* aluminium arsenide (F-43m), constant hydrostatic P = 8 GPa, tension ∥ [111], other σij relaxed, σ and ε referenced to the state under P alone: HSE06 on r2SCAN geometries (remark: on a coarse k-mesh that may miss the band edges) bandgap at the r2SCAN peak stress 0.00 eV